First-principles data

1. trigonal PtNi3Al6 [#156], (11-20) face, film 8.1 angstroms in thickness: DFT (PBEsol) specific surface energy 1.8 J/m^2